Simulation summary

We ran r²SCAN ΔSCF on r²SCAN+rVV10 geometries on a Hf atom (in C14H20HfO; bonded to O, H and 7 C, and to Mo of the surface) of reacted Hf(MeCp)2Me(OMe) (rearranged) on bare Mo(110) slab (at a coverage of 0.65/nm²) (remark: not checked against measurements; other products may be lower; less sure for a transition metal in a compound) and found that its core-level Hf 4f7/2 binding-energy shift (relative to Hf bonded to O and 11 C in gaseous Hf(MeCp)2Me(OMe), after adding the adsorbate-free surface's work function) is -0.84 eV, its initial-state part of the Hf 4f7/2 shift (relative to Hf bonded to O and 11 C in gaseous Hf(MeCp)2Me(OMe), after adding the adsorbate-free surface's work function) is 1.48 eV and its final-state (screening) part of the Hf 4f7/2 shift (relative to Hf bonded to O and 11 C in gaseous Hf(MeCp)2Me(OMe), after adding the adsorbate-free surface's work function) is -2.32 eV.

We ran r²SCAN+rVV10 on the band of the bend of OH bonded to Ga (the higher in wavenumber of 2 such; 2 modes per cell) at the reacting site after the step O-H* + MoO2Cl2 → O-MoO2Cl* + HCl on GaAs(110), with one OH on each top Ga and one H on each top As (1.4 nm² cell) (remark: the product may have lower forms) and found that its intensity-weighted ⟨ν̃_harm⟩ is 940 cm⁻¹ and its harmonic vibrational frequency upon H-to-D isotopic substitution is 693 cm⁻¹.

When a Be–Hf defect pair (Be_{Al}–Hf_{Al}) in aluminum nitride AlN (most stable configuration of each charge state) is calculated with HSE06 (remark: not checked against measurements), the relaxation volume of the defect with charge +1, electron chemical potential at the VBM is 6.2 Å3, the relaxation volume (charge state +1, electron reservoir at the CBM) is 13.2 Å3, the ∂E^f/∂ε_biax, (001) plane, tensile ε > 0, q = +1, E_F = VBM is -32 meV/%, the minimum ∂E_form/∂ε over orientations, uniaxial tension along [100] with lateral relaxation, charge state +1, Fermi level at E_v is -14 meV/% and the maximum strain derivative of the defect formation energy over orientations, uniaxial tension along [100], charge state +1, Fermi level at the VBM is -9 meV/%.

When a surface O atom (bonded to H and Si, and to B of the adsorbate; donating an H bond to O; 0.1 Å below the adsorbate-free surface's top heavy atom) beside intact adsorbed BI3 on OH-terminated α-cristobalite SiO2(101) bearing 4.9 single Si–OH groups per square nanometer (at a coverage of 0.61/nm²) is calculated with PBEsol ΔSCF on r²SCAN+rVV10 geometries (remark: its lab check passed, but had no case like this), the BE(O 1s) relative to E_vac of the surface prior to adsorption (single-line experimental calibration) is 540.17 eV and the O 1s binding energy shift relative to the substrate peak is 2.23 eV.

When a substitutional Be impurity at the Si site complexed with a substitutional vanadium impurity at the Si site in 4H-SiC (4H polytype, charge 0, spin 1/2, on the hexagonal site of Si and the quasi-cubic site of Si, about C1 symmetry, nucleus: C with 4 Si at 1.89 to 1.90 Å, 2.97 Å from the atom with the most spin) is calculated with PBEsol on HSE06 geometries, the ¹³C isotropic hyperfine parameter a_iso is 8.05 MHz, the dipolar part of the ¹³C hyperfine interaction, (A∥ − A_iso)/2 is 7.41 MHz and the net unpaired spin inside the atomic Voronoi polyhedron is 0.067 electrons.

We ran transition-state theory on ωB97M-V//r²SCAN+rVV10 on the ligand transfer O* + SiF4 → O-SiF3* + F*, which hands F to a top Ti atom (originally bonded to 5 O) on bare rutile TiO2(110) (1.15 nm² cell) (remark: not checked against measurements; sensitive to the slab's thickness) and found that its log10(rate/s⁻¹) per free site, from the gas at 1 Torr and 150 °C is 4.3, its log10(rate/s⁻¹) per free site, from the gas at 1 Torr and 250 °C is 3.8, its log10(rate/s⁻¹) per free site, from the gas at 1 Torr and 350 °C is 3.4, its base-10 logarithm of the forward rate constant in s⁻¹ at 150 °C, with the adsorbed state as the initial state is 7.6, its base-10 logarithm of the forward rate constant in s⁻¹ at 250 °C, with the adsorbed state as the initial state is 8.4 and its base-10 logarithm of the forward rate constant in s⁻¹ at 350 °C, with the adsorbed state as the initial state is 9.0.

We ran r²SCAN on HSE06 geometries on a La–Cu defect pair (La_{Hf}–Cu_{i}) in m-HfO2 (charge state +1, total spin 1/2, approximate point group C1) and found that its spin population summed over all Cu atoms is 0.56 electrons, its spin population summed over all Hf atoms is -0.01 electrons, its spin population summed over all La atoms is 0.00 electrons and its spin population summed over all O atoms is 0.45 electrons.

We ran HSE06-D3(BJ)//r²SCAN+rVV10 with a ωB97M-V cluster correction on the etch step (*Si)2(*SiI)SiI + NH3(g) → (*Si)2(*SiI)Si(NH2) + HI(g) (NH3 replacing I) on (100) silicon with a 2×1 dimer reconstruction and every dimer atom singly I-terminated (1.18 nm² surface cell) (remark: not checked against measurements; includes the strain of a crowded layer) and found that its E_ads of the reactant (negative if bound) is -0.13 eV, its energy of the separated products relative to the separated reactants is 0.38 eV, its reaction energy from separated reactants to adsorbed products is 0.13 eV and its desorption energy of the gas-phase product is 0.25 eV.

When the etch step (*Si)SiCl3 + *Ge-Cl → *Si-*Ge + SiCl4(g), where the two that stay were already bonded before the step (SiCl4 leaving, with a neighbour's Cl; once the site has reacted with 2 Cl2) on Si0.5Ge0.5(100)-(2×1), with one Cl on each dimer atom (at the Si that starts bonded to Cl at 2.05, Cl at 2.05, Cl at 2.06 and Si at 2.46 Å, whose 2.46 Å bond breaks, 1.22 nm² cell) is calculated with r²SCAN+rVV10 (remark: not checked against measurements; includes the strain of a crowded layer; may include the relief of strain in an etched pit; one random arrangement of the alloy), the reaction energy, products adsorbed (before desorption) is -0.69 eV.

We ran rev-vdW-DF2 on SiHCl3 adsorbed on the Si-terminated TaSi2(10-12) surface precovered with 11.8 Si atoms/nm² (surface cell area 1.53 nm²) and found that its longest intra-adsorbate Cl-Si bond length is 2.05 angstrom and its adsorbate Si–H bond length is 1.48 angstrom.

When the reaction BH3* → BH2* + H* on Ir(111) precovered with 2.5 Me-amd per nm² (1.61 nm² cell, Me-amd: N,N'-dimethylacetamidinate) is calculated with harmonic transition-state theory on r²SCAN+rVV10//rev-vdW-DF2 (remark: the same calculation in rev-vdW-DF2 missed its lab check on clean surfaces' barriers; no saddle was found on the path; further bonds break past the saddle), the log10(k_f/s⁻¹) at 200 °C is 13.0, the log10(k_f/s⁻¹) at 300 °C is 13.1, the log10(k_f/s⁻¹) at 400 °C is 13.1 and the log10 of the reverse reaction rate per site in s⁻¹ at unit coverages and 300 °C is 12.4.

When a Cl atom (bonded to Mo, and to 2 Rh of the surface; one of 2 alike) of intact adsorbed MoCl5 on bare Rh(111) slab (at a coverage of 1.01/nm²) is calculated with r²SCAN+rVV10 (remark: includes a rearrangement of the slab), the internuclear distance of the chlorine-molybdenum bond is 2.59 angstrom, the shortest Cl(adsorbate)–Rh(surface) bond length is 2.43 angstrom, the longest Cl–Rh bond length to the surface is 2.52 angstrom and the vertical position with respect to the top non-H surface atom prior to adsorption is 2.1 angstrom.